Computed values

DFT-r2SCAN predicts that the Au_{Ni} defect in hexagonal close-packed Ni (1/36 substitution) has a lattice constant a of 2.458 Å, a lattice constant c of 4.109 Å, a mean distance from the doped site to its 12 nearest neighbours of 2.546 Å and a change in volume per atom of 2.097 %.

HISS predicts that Cs2SiH6 [Fm-3m] has a calculated widest gap near the Fermi level of 3.926 eV and a calculated gap between filled and empty levels of 3.926 eV.